DFT results

With r2SCAN with semicore states, we obtain for a Ga atom (bonded to 4 O at 1.83 to 1.89 Å) in In-Ga-O in the amorphous phase (In:Ga at. ratio 1:5) (undefected host, quenched structure no. 5) (remark: such values missed their lab check; a learned potential made the glass; the sign means little, as η is near 1) a ⁷¹Ga quadrupolar coupling constant C_Q of -9.8 MHz.